Computed values

Ti2NiB2 (P4/mbm), Co substituting for Ni, 1 in 8 by r²SCAN => cell parameter a 5.513 Å, lattice parameter c 3.399 Å, average nearest-neighbor distance at the 4-coordinate dopant site 2.204 Å, ΔV/V (per-atom volumes) -0.139 %
rhombohedral Pd₃IrAs₈ (R3̄), P_As (next to 1 As and 3 Pd), 1 of 16 replaced by r²SCAN => cell parameter a 8.431 Å, lattice parameter c 10.50 Å, average nearest-neighbor distance at the 4-coordinate dopant site 2.413 Å, ΔV/V (per-atom volumes) -0.812 %
cubic CoMoVTi (F4̄3m) by r²SCAN => cell parameter a 5.997 Å, density 7.815 g/cm³, average nearest-neighbor distance 2.597 Å, minimum nearest-neighbour distance 2.597 Å
tetragonal Cu₂LaO₄ (I4₁/a) by r²SCAN => cell parameter a 5.877 Å, lattice parameter c 9.738 Å